golden rule on k·p from HSE with spin-orbit coupling, exact exchange interpolated by composition gives simulated Ga$_4$As$_3$Sb a radiative recombination constant B of 0.652 10⁻¹⁰ cm³/s. VASP (HSE06, coarse mesh) predicts that AlIn$_3$Sb$_4$ deformed to −2% strain has a radiative recombination constant B of 1.85 10⁻¹⁰ cm³/s, a common logarithm of the Auger coefficient for the direct eeh process of -27.86 cm⁶/s and a min(ΔE$_{ΓX}$, ΔE$_{ΓL}$) of 0.256 eV. VASP (HSE06, coarse mesh) predicts that InSb deformed to −0.3% strain has a radiative recombination constant B of 0.416 10⁻¹⁰ cm³/s, a log₁₀ C$_p$ (direct Auger) of -26.25 cm⁶/s and a min(ΔE$_{ΓX}$, ΔE$_{ΓL}$) of 0.682 eV. golden rule on k·p from HSE with spin-orbit coupling, exact exchange interpolated by composition predicts that GaSb deformed to +1.45% strain has a radiative recombination constant B of 2.34 10⁻¹⁰ cm³/s.